{"compound": "LiMg2NS", "space_group": "#123", "method": "PET-OMat-S (machine-learned potential)", "modulus of rigidity (Hill average) [GPa]": 70.05, "Hill Young's modulus EH [GPa]": 169.5, "elastic stiffness constant C11 [GPa]": 207.3, "elastic stiffness constant C12 [GPa]": 55.34, "elastic stiffness constant C13 [GPa]": 56.58, "elastic stiffness constant C33 [GPa]": 139.7}
{"compound": "MgMoO4", "space_group": "I41/a", "method": "PBEsol", "modulus of rigidity (Hill average) [GPa]": 14.33, "Hill Young's modulus EH [GPa]": 41.08, "elastic stiffness constant C11 [GPa]": 173.1, "elastic stiffness constant C12 [GPa]": 71.00, "elastic stiffness constant C13 [GPa]": 78.49}
{"compound": "Pb4SeS2Te", "space_group": "#12", "method": "PET-MAD-S 1.6 (machine-learned potential)", "modulus of rigidity (Hill average) [GPa]": 23.56, "Hill Young's modulus EH [GPa]": 60.89, "highest Gamma-point phonon wavenumber of the calculated cell [cm^-1]": 181.4, "mixing energy relative to Pb4S3Te and Pb4Se3Te in the C2/m structure [meV atom⁻¹]": -0.329, "Poisson's ratio (Hill)": 0.292, "longitudinal wave speed cL in a polycrystal [km s⁻¹]": 3.216}
{"compound": "Al2Ga2P2AsSb", "space_group": "Pmm2", "method": "GFN1-xTB (tight binding)", "modulus of rigidity (Hill average) [GPa]": 30.89, "Hill Young's modulus EH [GPa]": 80.32, "highest Gamma-point phonon wavenumber of the calculated cell [cm^-1]": 393.1, "mixing energy relative to Ga4P2AsSb and Al4P2AsSb in the Pmm2 structure [meV atom⁻¹]": -38.40, "Poisson's ratio (Hill)": 0.300, "empirical-model Hv [GPa]": 4.664}